{"compound": "Sc4In3YN8", "space_group": "Pm", "system": "(001) biaxial strain, ε = -0.8%", "method": "DFT-PBEsol", "hole mass (harmonic mean over directions) [m_e]": 0.593, "energy relative to the unstrained cell [meV/atom]": 2.241, "mean in-plane stress, positive in tension [GPa]": -3.520}
{"compound": "Rb2LiRhBr6", "space_group": "P-3m1", "system": "on the lattice of Rb2LiRhCl6", "method": "DFT-PBEsol", "mean distance to the nearest neighbour [Å]": 2.672, "mean distance from the Br site to its 2 nearest neighbours [Å]": 2.518}
{"compound": "K5SeCl3", "space_group": "P-62m", "method": "DFT-PBEsol", "remark": "doubtful: it includes the strain energy of another functional's geometry", "formation energy [eV/atom]": -1.47}
{"compound": "TiRuO4", "space_group": "Cmmm", "system": "+1.5% biaxial strain in the (100) plane", "method": "DFT-PBE", "density of states within about 0.2 eV of the Fermi level [states/eV per atom]": 0.591, "spin polarisation near the Fermi level [%]": -43.39, "largest spin moment on one atom [μB]": 0.826, "energy relative to the unstrained cell [meV/atom]": 8.163, "mean in-plane stress, positive in tension [GPa]": 7.747}